Calculated properties

- cesium hexafluoroantimonate (space group R-3), (11-20) face, 3.8 Å thin film: DFT-r2SCAN mean distance to the nearest neighbour 2.039 Å, shortest distance between two atoms 1.893 Å
- HfTiC2 (space group R-3m), (10-10) surface, 5.5 Å film: DFT-PBEsol mean distance to the nearest neighbour 2.037 Å, distance between the film's outermost nuclei 4.295 Å, shortest distance between two atoms 1.964 Å
- wurtzite InN (space group P63mc), (11-20) surface, 5.4 Å film: DFT-PBE mean distance to the nearest neighbour 2.109 Å, distance between the film's outermost nuclei 3.663 Å, shortest distance between two atoms 2.081 Å
- cesium oxide (space group Pnnm), (001) face, 6.3 Å thin film: DFT-PBEsol mean distance to the nearest neighbour 2.698 Å, distance between the film's outermost nuclei 4.576 Å, shortest distance between two atoms 2.644 Å
- HfNi2Si2 (space group I4/mmm), (100) surface, 5.6 Å film: DFT-PBE mean distance to the nearest neighbour 2.348 Å, distance between the film's outermost nuclei 4.206 Å, shortest distance between two atoms 2.203 Å
- KMo3Te3 (space group P63/m), (0001) face, 11.4 Å thin film: DFT-PBEsol mean distance to the nearest neighbour 2.803 Å, distance between the film's outermost nuclei 9.348 Å, shortest distance between two atoms 2.439 Å
- LiZrTa (space group P63/mmc), (10-10) face, 8.2 Å thin film: DFT-PBE mean distance to the nearest neighbour 2.688 Å, distance between the film's outermost nuclei 7.788 Å, shortest distance between two atoms 2.568 Å
- TiCrN2 (space group P4/mmm), (110) face, 4.2 Å thin film: DFT-PBEsol mean distance to the nearest neighbour 1.971 Å, distance between the film's outermost nuclei 2.283 Å, shortest distance between two atoms 1.953 Å
- K4NaCl5 (space group Immm), (010) face, 6.2 Å thin film: DFT-PBEsol mean distance to the nearest neighbour 2.985 Å, distance between the film's outermost nuclei 3.698 Å, shortest distance between two atoms 2.781 Å
- chromium oxybromide (space group Pmmn), two-dimensional structure, 2 ML: rev-vdW-DF2 mean distance to the nearest neighbour 2.140 Å, height between the outermost atoms 13.63 Å, mean spacing of the layers 8.265 Å
- zirconium carbosulfide MAX phase (space group P63/mmc), (11-20) face, 8.5 Å thin film: DFT-PBEsol mean distance to the nearest neighbour 2.317 Å, distance between the film's outermost nuclei 7.144 Å, shortest distance between two atoms 2.209 Å
- FeRu (space group Fd-3m), (001) face, 5.5 Å thin film: DFT-PBEsol (remark: not the ground state) mean distance to the nearest neighbour 2.456 Å, distance between the film's outermost nuclei 3.569 Å, shortest distance between two atoms 2.387 Å
- tetragonal Ba122 (space group I4/mmm), (101) face, 7.6 Å thin film: DFT-PBE (remark: doubtful) mean distance to the nearest neighbour 2.494 Å, distance between the film's outermost nuclei 5.726 Å, shortest distance between two atoms 2.256 Å
- α-quartz silica (space group P3221), (0001) face, 5.5 Å thin film: DFT-PBEsol mean distance to the nearest neighbour 1.578 Å, distance between the film's outermost nuclei 4.478 Å, shortest distance between two atoms 1.525 Å
- tetragonal tin monoxide, two-dimensional structure, 1-layer: r2SCAN+rVV10 mean distance to the nearest neighbour 2.221 Å, height between the outermost atoms 2.364 Å, lattice constant a 3.760 Å
- WGeSi (space group I4mm), (110) surface, 4.6 Å film: DFT-PBEsol mean distance to the nearest neighbour 2.539 Å, distance between the film's outermost nuclei 2.883 Å, shortest distance between two atoms 2.490 Å
- AgCu3O2 (space group R-3m), (0001) face, 12.5 Å thin film: DFT-PBE mean distance to the nearest neighbour 1.924 Å, distance between the film's outermost nuclei 11.32 Å, shortest distance between two atoms 1.824 Å
- alpha-zirconium, (0001) face, 10.2 Å thin film: DFT-PBEsol mean distance to the nearest neighbour 3.028 Å, distance between the film's outermost nuclei 7.462 Å, shortest distance between two atoms 3.028 Å
- ScAlO3 (space group R3c), (11-20) surface, 10.2 Å film: DFT-PBE mean distance to the nearest neighbour 1.898 Å, distance between the film's outermost nuclei 9.294 Å, shortest distance between two atoms 1.809 Å
- MgHg2, thin (001)-oriented layer, about 14 Å thick, orientation given in the ordered crystal's axes, with lead in place of the outermost mercury: DFT-PBEsol mean distance to the nearest neighbour 2.976 Å, height between the outermost atoms 12.18 Å, distance from a replaced site to the nearest atom of the rest of the film 3.189 Å
- NbCrGe (space group P-62m), (10-10) surface, 11.6 Å film: DFT-PBEsol (remark: doubtful) mean distance to the nearest neighbour 2.494 Å, distance between the film's outermost nuclei 10.03 Å, shortest distance between two atoms 2.365 Å
- cesium hexafluorosilicate (space group Fm-3m), (110) face, 6.3 Å thin film: DFT-PBEsol mean distance to the nearest neighbour 2.011 Å, distance between the film's outermost nuclei 5.326 Å, shortest distance between two atoms 1.699 Å
- titanium orthosilicate (space group Cmmm), (010) face, 12.7 Å thin film: DFT-PBE mean distance to the nearest neighbour 1.816 Å, distance between the film's outermost nuclei 12.06 Å, shortest distance between two atoms 1.704 Å
- Ge4TeSe3, two-dimensional structure: DFT-PBE mean distance to the nearest neighbour 2.582 Å, height between the outermost atoms 2.872 Å, lattice constant a 8.098 Å, lattice constant b 8.687 Å, mean distance from Se to its 3 nearest neighbours 2.619 Å, mean distance from Te to its 3 nearest neighbours 2.839 Å
- HZO (space group I-4m2), (100) face, 6.0 Å thin film: DFT-PBE mean distance to the nearest neighbour 1.995 Å, distance between the film's outermost nuclei 4.873 Å, shortest distance between two atoms 1.916 Å
- zinc-blende aluminum phosphide, (110) face, 7.8 Å thin film: DFT-PBE mean distance to the nearest neighbour 2.346 Å, distance between the film's outermost nuclei 6.227 Å, shortest distance between two atoms 2.336 Å
- PdNiBi2 (space group P-3m1), (11-20) face, 8.4 Å thin film: DFT-PBEsol mean distance to the nearest neighbour 2.640 Å, distance between the film's outermost nuclei 6.300 Å, shortest distance between two atoms 2.580 Å
- Cd5S2Se2Te (space group I-4m2), (100) face, 4.3 Å thin film: DFT-r2SCAN mean distance to the nearest neighbour 2.548 Å, distance between the film's outermost nuclei 3.508 Å, shortest distance between two atoms 2.464 Å
- Ru2PSb (space group Pmn21), (010) face, 19.4 Å thin film: DFT-PBE mean distance to the nearest neighbour 2.442 Å, distance between the film's outermost nuclei 18.69 Å, shortest distance between two atoms 2.311 Å
- Mn2ZnAl (space group P4/mmm), (110) face, 7.7 Å thin film: DFT-PBEsol mean distance to the nearest neighbour 2.554 Å, distance between the film's outermost nuclei 5.894 Å, shortest distance between two atoms 2.528 Å
- NaAgCo2O4 (space group C2/m), (010) face, 5.7 Å thin film: DFT-PBEsol mean distance to the nearest neighbour 1.970 Å, distance between the film's outermost nuclei 5.425 Å, shortest distance between two atoms 1.819 Å
- Sc2SeTe2 (space group R-3m), sheet, 2 layers: rev-vdW-DF2 mean distance to the nearest neighbour 2.828 Å, height between the outermost atoms 16.53 Å, mean spacing of the layers 9.861 Å